adsorbed layer of CH₃CH(CH₂)CH₃ on Al-terminated RuAl(100), 1.07 nm² cell by RPBE//rev-vdW-DF2 (remark: not checked against measurements) → adsorbate formation energy averaged over the layer, 0.9 nm⁻², with chemical potentials set by CH₄(g) and H₂(g) 2.91 eV, adsorbate formation energy averaged over the layer, 1.9 nm⁻², with chemical potentials set by CH₄(g) and H₂(g) 2.92 eV, adsorbate formation energy averaged over the layer, 2.8 nm⁻², with chemical potentials set by CH₄(g) and H₂(g) 2.94 eV, adsorbate formation energy averaged over the layer, 3.7 nm⁻², with chemical potentials set by CH₄(g) and H₂(g) 3.08 eV, adsorbate formation energy averaged over the layer, 4.7 nm⁻², with chemical potentials set by CH₄(g) and H₂(g) 3.57 eV, adsorbate formation energy averaged over the layer, 5.6 nm⁻², with chemical potentials set by CH₄(g) and H₂(g) 4.15 eV
SiO₂/Si₀.₇₅Ge₀.₂₅(110) strained to Si, Si dangling bond (backed by three Si, a centre of the Pb family) with added H near the interface, 1.0 Å into the Si0.75Ge0.25 from interface 1 by HSE06 (remark: one site in one model; a lower structure may be missing; this method missed its lab check) → passivation reaction energy relative to H₂ molecules, with the Fermi level at Si₀.₇₅Ge₀.₂₅ midgap (negative if exothermic) -1.17 eV
beta-tungsten monoboride by r2SCAN with spin–orbit coupling (remark: not checked against measurements) → specific Sharvin conductance, (111) plane 1.03 ×10¹⁵ S/m², ⟨G/A⟩ in the ballistic limit, averaged over all plane normals 1.02 ×10¹⁵ S/m²
gaseous Ru(PhEt)(C4H6), name: (butadiene)(ethylbenzene)ruthenium by ωB97M-V//ωB97X-D3(BJ) (remark: not checked against measurements) → vertical ionisation energy (VIE) 6.74 eV, adiabatic ionisation energy 6.14 eV
Ir (Fm-3m), La migration by the vacancy mechanism, on Ir's site, paired with a vacancy of Ir by r²SCAN → Bader charge on La in the most stable configuration 1.32 e, m_La, lowest-energy state 0.0 μ_B, defect-induced volume change upon relaxation, lowest-energy state 6.7 Å³, nearest lanthanum-iridium separation in the lowest-energy state 2.56 angstrom
HZO (Pc, #7), aluminum incorporated on the zirconium sublattice (Al_Zr), polar orthorhombic phase, Hf and Zr in alternate (001) planes, charge 0, spin 1/2, about C1 symmetry, nucleus: Zr with 7 O at 2.04 to 2.29 Å, 3.68 Å from the atom with the most spin by r2SCAN on HSE06 geometries (remark: a lower, rearranged state exists) → ⁹¹Zr quadrupole coupling constant CQ -19.3 MHz, spin-up minus spin-down electron count in the atom's Voronoi cell -0.001 electrons
SiN on the mixed aluminum/rhodium-terminated RhAl (110) surface by rev-vdW-DF2 (remark: this method missed its lab check) → formation energy referenced to gas-phase NH₃, SiH₄ and H₂ -0.11 eV
gas-phase reaction GaMe2(NEt2) → GaHMe2 + EtN=CHMe by ωB97M-V//PBE0-D3(BJ) (remark: not checked against measurements) → ΔH‡ (298 K), one step 147.6 kJ mol⁻¹, single-step barrier height in Gibbs free energy at 298 K and 1 bar 151 kJ mol⁻¹, single-step barrier height in Gibbs free energy at 500 K and 1 bar 151 kJ mol⁻¹, single-step barrier height in Gibbs free energy at 700 K and 1 bar 151 kJ mol⁻¹
amorphous multicomponent oxide with In, Ga and Zn cations in a mole ratio of 3:1:2, In atom (with a share of the trapped electrons; neighbours O at 2.11, 2.13 and 2.25 Å; nearest metal Zn at 2.76 Å; 2.4 Å from the defect) at interstitial H (charge -1; as a hydroxyl; nearest metals Zn at 2.2 Å, In at 2.4 Å, In at 2.6 Å, In at 2.7 Å and Ga at 3.0 Å) by r2SCAN ΔSCF (remark: not checked against measurements; a learned potential made the glass; metals trap two of the electrons, and in HSE06 such forms are almost never as stable as charge +1; without the cell's charged background, about 0.2 eV higher per unit of positive charge) → ΔBE(In 3d) relative to the In mean in the defect-free film -0.60 eV
gaseous Te(OH)(OEt), name: ethoxo(hydroxo)tellurium by binary-encounter-Bethe (BEB) theory on Hartree-Fock orbitals with an ωB97M-V threshold (remark: not checked against measurements) → electron collisional ionisation rate coefficient in a Maxwellian plasma with kT_e = 2 eV 5.5e-16 m³/s, electron collisional ionisation rate coefficient in a Maxwellian plasma with kT_e = 3 eV 3.4e-15 m³/s, electron collisional ionisation rate coefficient in a Maxwellian plasma with kT_e = 5 eV 1.9e-14 m³/s, electron collisional ionisation rate coefficient in a Maxwellian plasma with kT_e = 10 eV 9.1e-14 m³/s
bare NiAl(110), surface Ni atom (bonded to H, 6 Al and 4 Ni, and to Si of the adsorbate; level with the adsorbate-free surface's top heavy atom; one of 2 alike) beside intact adsorbed SiH3(NEt2), coverage 1.08 per nm² by r2SCAN ΔSCF on r2SCAN+rVV10 geometries (remark: its lab check passed, but had no case like this) → EB(Ni 2p3/2) (EF = 0, calibrated to one experimental line) 853.41 eV, Ni 2p3/2 chemical shift referenced to the substrate's own Ni 2p3/2 line 0.54 eV, initial-state Ni 2p3/2 chemical shift referenced to the substrate signal 0.55 eV, final-state (screening) contribution to the Ni 2p3/2 binding energy shift from the substrate line -0.01 eV
reaction Hf(N(CH3)2)2(NH3)* → Hf(N(CH3)2)(NH3)* + N(CH3)2* on Hf/N-terminated HfN(100) by harmonic transition-state theory on RPBE//rev-vdW-DF2 (remark: the program warned about an electronic state) → log10 of the forward rate coefficient in s⁻¹ at 200 °C -0.4, log10 of the forward rate coefficient in s⁻¹ at 300 °C 2.0, log10 of the forward rate coefficient in s⁻¹ at 400 °C 3.7
Σ53 (6-41)[11-2] symmetric tilt grain boundary in rock-salt TiN by PBEsol (remark: not checked against measurements) → work of separation into two free surfaces 3.17 J/m2
fragmentation of an isolated OCH₂CF₃ molecule into CF₃⁻ and HCHO upon electron attachment, parent molecule: 2,2,2-trifluoroethoxyl radical by r2SCAN-D4//ωB97X-D3(BJ) (remark: not checked against measurements) → reaction threshold energy from thermochemistry at 0 K -0.63 eV
4-layer MoS₂ slab with stacking order AbA-BcB-AbA-BaB, sites lettered from the bottom, anions in capitals by HSE06 on r2SCAN+rVV10 geometries (remark: not checked against measurements) → E_VBM(Γ) − E_vac (top side) -5.756 eV, layer 1 character of the valence-band maximum (bottom layer = 1) 12 %, layer 2 character of the valence-band maximum (bottom layer = 1) 47 %, layer 3 character of the valence-band maximum (bottom layer = 1) 34 %, layer 4 character of the valence-band maximum (bottom layer = 1) 6 %, K-valley conduction band edge Ec relative to the vacuum level on the upper side -4.216 eV
beta-gallium(III) oxide (C2/m, #12), fluorine incorporated on the oxygen sublattice neighboring the oxygen vacancy (F_O–V_O), in the lowest form on its migration path by PBEsol (remark: the pair may not be bound; a rival form or path lies close; not checked against measurements) → relaxation volume ΔV_rel of the +3 charge state, Fermi energy at the valence band edge 6.8 Å³, defect relaxation volume in charge state +3 at EF = E_CBM 28.8 Å³